First-principles data

We ran harmonic transition-state theory on rev-vdW-DF2 on the reaction H₂* → 2 H* on Co/Si-terminated CoSi(100) precovered with 8.5 Cl per nm² (lateral cell area: 1.17 nm²) (remark: this method missed its lab check on clean surfaces' barriers; the surface itself rearranges) and found that its log10 of the forward rate coefficient in s⁻¹ at 200 °C is 11.4, its log10 of the forward rate coefficient in s⁻¹ at 300 °C is 11.7, its log10 of the forward rate coefficient in s⁻¹ at 400 °C is 11.9 and its log10 of the reverse rate coefficient in s⁻¹ per surface site at 300 °C, for unit coverages of the reacting species is 10.8.

When the reaction Ir(EtCp)(chd)* → Ir(cyclo[C(CHCH3)CHCHCHCH])(chd)* + H* on Ir(211) precovered with 7.7 NH per nm² (1.82 nm² cell, chd: 1,3-cyclohexadiene) is calculated with harmonic transition-state theory on optB88-vdW//rev-vdW-DF2 (remark: the same calculation in rev-vdW-DF2 missed its lab check on clean surfaces' barriers; an adsorbate's ring lies on the surface, and has nearly left its metal; may be too fast, as any rise to the separated fragments isn't counted), the log10 of the forward rate coefficient in s⁻¹ at 200 °C is 3.4, the log10 of the forward rate coefficient in s⁻¹ at 300 °C is 5.1 and the log10 of the forward rate coefficient in s⁻¹ at 400 °C is 6.3.